Simulation summary

Formula & Space group & Method & Result \\
\hline
I2NpS2 & C2/m & r2SCAN+rVV10 & magnitude of the spin contribution to the neptunium magnetic moment in the presence of SOC 2.85 μ_B \\
Ce2Ni3AuSn4 & P-4m2 & r2SCAN & magnitude of the spin contribution to the cerium magnetic moment in the presence of SOC 0.98 μ_B \\
TlMo2O2Cl7 & Pmmn & r2SCAN+U+rVV10 & magnitude of the spin contribution to the molybdenum magnetic moment in the presence of SOC 0.40 μ_B \\
O6PbPuTi & P-31c & r2SCAN & magnitude of the spin contribution to the plutonium magnetic moment in the presence of SOC 1.87 μ_B; net spin magnetic moment including spin–orbit interaction 1.82 μB per formula unit \\
Cl2HPa & R3m & r2SCAN+rVV10 & magnitude of the spin contribution to the protactinium magnetic moment in the presence of SOC 1.08 μ_B; net spin magnetic moment including spin–orbit interaction 1.94 μB per formula unit \\
Hf3Co8Cu & R3m & r2SCAN & magnitude of the spin contribution to the hafnium magnetic moment in the presence of SOC 0.28 μ_B; net spin magnetic moment including spin–orbit interaction 9.62 μB per formula unit \\
CrInTe4 & C2/m & r2SCAN+rVV10 & magnitude of the spin contribution to the chromium magnetic moment in the presence of SOC 3.18 μ_B; magnitude of the spin contribution to the tellurium magnetic moment in the presence of SOC 0.11 μ_B \\
At2Ti & P-3m1 & r2SCAN+rVV10 & magnitude of the spin contribution to the titanium magnetic moment in the presence of SOC 1.65 μ_B \\
NiTe4V & P2/m & r2SCAN+rVV10 & magnitude of the spin contribution to the vanadium magnetic moment in the presence of SOC 1.82 μ_B \\
tetragonal CoO6OsSr2 & - & r2SCAN & magnitude of the spin contribution to the cobalt magnetic moment in the presence of SOC 2.71 μ_B; magnitude of the spin contribution to the osmium magnetic moment in the presence of SOC 0.94 μ_B; magnitude of the spin contribution to the oxygen magnetic moment in the presence of SOC 0.14 μ_B \\
AgAu2F8 & P-1 & r2SCAN+rVV10 & magnitude of the spin contribution to the silver magnetic moment in the presence of SOC 0.52 μ_B \\
BrPaSe & Pmmn & r2SCAN+rVV10 & magnitude of the spin contribution to the protactinium magnetic moment in the presence of SOC 0.94 μ_B \\
O6Ti2W & P-31m & r2SCAN & magnitude of the spin contribution to the titanium magnetic moment in the presence of SOC 0.37 μ_B; magnitude of the spin contribution to the tungsten magnetic moment in the presence of SOC 0.53 μ_B; net spin magnetic moment including spin–orbit interaction 1.97 μB per formula unit \\
NiPdTe2 & Immm & r2SCAN+rVV10 & magnitude of the spin contribution to the nickel magnetic moment in the presence of SOC 0.60 μ_B; magnitude of the spin contribution to the palladium magnetic moment in the presence of SOC 0.19 μ_B \\
I4LiV & P-1 & r2SCAN+U+rVV10 & magnitude of the spin contribution to the vanadium magnetic moment in the presence of SOC 2.06 μ_B; net spin magnetic moment including spin–orbit interaction 2.01 μB per formula unit \\
Cl6CoHgK & C2 & r2SCAN+U+rVV10 & magnitude of the spin contribution to the cobalt magnetic moment in the presence of SOC 2.84 μ_B \\